{"formula": "NaSn5", "sg": "P-421m", "case": "In substituting for Na, 1 in 4", "xc": "r2SCAN", "N(E) within ~0.4 eV of E_F [states/eV per atom]": 0.218}
{"formula": "2H-WTe2", "sg": "P63/mmc", "case": "sheet, 2 layers", "xc": "optB86b-vdW", "cleavage energy [J m-2]": 0.4}
{"formula": "Ca₃AsSb", "sg": "Pm3̄m, no. 221", "xc": "WC", "largest normal-mode wavenumber at the simulation cell's Brillouin-zone center [cm⁻¹]": 326.9}
{"formula": "tantalum tetratelluride (TaTe₄)", "sg": "P4/mcc, no. 124", "case": "(110) face, film thickness 18.4 Å", "xc": "CHGNet 0.3.0 (machine-learned potential)", "surface formation energy [J m-2]": 0.0}
{"formula": "InAuSn₈", "sg": "C222, no. 21", "xc": "PBE", "V/N [Å^3/atom]": 28}
{"formula": "silicon (Si)", "sg": "C2/m, no. 12", "case": "(001) face, hydrogen-terminated film, 17.3 Å thick", "xc": "vdW-DF-C09", "conduction band minimum below the vacuum level [eV]": 4.2}
{"formula": "Mg₃CuCl₈", "sg": "P2/m, no. 10", "case": "two-dimensional crystal, layer count 2", "xc": "PBE+D3(BJ)", "work function Φ [eV]": 6.8}
{"formula": "SnSi₂", "sg": "Imma, no. 74", "case": "(100) face, hydrogen-terminated film, 8.1 Å thick", "xc": "PET-MAD-S 1.6 (machine-learned potential)", "surface formation energy with respect to the bulk and H₂ molecules [J m-2]": 0.248}
{"formula": "magnesium metasilicate (MgSiO₃)", "sg": "C2/m, no. 12", "case": "(100) face, film thickness 15.5 Å", "xc": "WC", "remark": "doubtful: it includes the strain energy of another functional's geometry", "surface formation energy [J m-2]": 1.4}
{"formula": "ZrSnS₄", "sg": "C2/m, no. 12", "case": "two-dimensional crystal, layer count 3", "xc": "LDA", "conduction band minimum below the vacuum level [eV]": 6.6}
{"formula": "1T-tantalum disulfide", "sg": "P3̄m1, no. 164", "case": "two-dimensional crystal, layer count 4", "xc": "r2SCAN", "N(E) within ~0.2 eV of E_F [states/eV per atom]": 0.460}
{"formula": "Al₃PAs₂", "sg": "P3m1, no. 156", "case": "(112̄0) face, film thickness 4.0 Å", "xc": "HSE06", "calculated lowest direct band-gap energy E_dir [eV]": 2.953}
{"formula": "MgCd2Zn2Te5", "sg": "Imm2", "case": "(010) surface, 6.7 Å film", "xc": "PBE+D3", "conduction band minimum below the vacuum level [eV]": 3.3}
{"formula": "WMoS2Te2", "sg": "Cm", "xc": "rVV10", "V/N [Å^3/atom]": 23}
{"formula": "dicalcium cuprate (Ca₂CuO₃)", "case": "thin (001)-oriented layer, approx. thickness 12 Å, Mg instead of the outermost Ca", "xc": "PBE", "work function Φ [eV]": 3.8}
{"formula": "ordered Sn₀.₂₅Ge₀.₇₅S₀.₂₅Se₀.₇₅", "sg": "Pm, no. 6", "case": "Br_Se defect (next to 2 Ge and 1 Sn), 1 of 12 replaced", "xc": "rVV10", "a-axis length [Å]": 4.471, "unit-cell parameter b [Å]": 3.959, "lattice constant c [Å]": 11.39, "avg. dopant–NN distance (3 neighbors) [Å]": 2.976, "atomic volume change ΔΩ/Ω_0 [%]": -0.340}